DFT results

hydroxylated α-cristobalite SiO₂(101) with 4.9 single silanols per nm², reaction O-SiMe3* + H2O → O-H* + SiMe3(OH) (inhibitor's displacement; following O-H* + SiMe3(NMe2) → O-SiMe3* + HNMe2; the grafted Si is bonded to one O of the surface), lateral cell area of 1.63 nm² / HSE06-D3(BJ)//r2SCAN+rVV10 (remark: not checked against measurements) / activation energy with respect to the adsorbed reactant 1.82 eV / TS energy vs. separated reactants 1.14 eV / barrier for the back reaction of the adsorbed products 1.46 eV
pristine NiAl (110) facet, C atom (in C3NiO3; bonded to O and Ni, and to Ni of the surface; one of 2 alike) of reacted Ni(CO)4 (split into C3NiO3 (on Al and Ni) and CO (on Ni)), areal coverage of 1.08 per square nanometer / PBEsol ΔSCF on r2SCAN+rVV10 geometries (remark: not checked against measurements; other products may be lower) / binding-energy shift ΔEb of the C 1s photoemission peak after adding the work function of the surface without adsorbates, taking C attached to O and Ni in gas-phase Ni(CO)₄ as zero -3.27 eV
the gas-phase dissociative electron attachment e⁻ + Fe(CO)3 → Fe(CO)2⁻ + CO / r2SCAN-D4//ωB97X-D3(BJ) (remark: not checked against measurements; a ground state's spin is unsure) / Eth (thermochemical, 0 K) 0.96 eV
hydroxylated β-Ga₂O₃ substrate, (010) face, OH site density 5.8 nm^-2 (terminal) and 5.8 nm^-2 (bridging), reaction O-H* + ZnCl2 → O-ZnCl* + HCl (first ligand exchange), lateral cell area of 1.37 nm² / HSE06-D3(BJ)//r2SCAN+rVV10 (remark: r2SCAN+rVV10 missed its lab check on barriers; a higher saddle may lie on the way; a lower path may exist; the saddle covers only a later part of the step) / activation energy relative to the initial point of the path 1.17 eV / TS energy vs. separated reactants -0.60 eV / barrier for the back reaction of the adsorbed products 0.68 eV
intermediate of the gas-phase reaction Hf(N(CH3)2)3Cp + HOSiH2OSiH2OH → Hf(OSiH2OSiH2OH)(N(CH3)2)3 + CpH, singlet, whose only reacting bonds are the old H-O and the new Hf-O and the new H-C, off the path; path: proton relay through the neighboring OH; second reactant: a molecular model of a pair of neighbouring silanols; surface modeled: silica / ωB97X-D3(BJ) / d(Hf–O) for the bond formed by the reaction 2.41 Å / Mayer bond order (MBO) of the Hf–O bond created during the reaction 0.28 / d(H–C) for the bond formed by the reaction 1.11 Å / Mayer bond order (MBO) of the H–C bond created during the reaction 0.90 / d(H–O) for the bond formed by the reaction 3.17 Å / Mayer bond order (MBO) of the H–O bond created during the reaction 0.00
InGaZnO₄ in the amorphous state, Ga atom (bonded to 5 O; to 6 O without the defect; 2.54 Å from the defect) at an O vacancy (charge +2; the missing O was bonded to 1 In, 2 Ga and 1 Zn; nearest metals Ga at 2.3 Å, In at 2.4 Å, Ga at 2.5 Å, Ga at 2.8 Å and Zn at 2.9 Å) / DFT (r2SCAN) (remark: such values missed their lab check; a learned potential made the glass) / C_Q(⁷¹Ga) 13.0 MHz / electric field gradient asymmetry parameter 0.84
Σ97 (5 5 12)[1-10] symmetric tilt grain boundary in bcc Mo / DFT (r2SCAN) / distance from the centre of the largest interstitial void to the nearest atomic nucleus 2.10 Å
GaP, Ga vacancy defect (VGa), charge -1, spin 1, about C3v symmetry, nucleus: Ga with 4 P at 2.36 to 2.39 Å, 2.36 Å from the atom with the most spin, mean of 6 alike / r2SCAN on HSE06 geometries / site spin magnetisation (Voronoi-cell integration) 0.015 electrons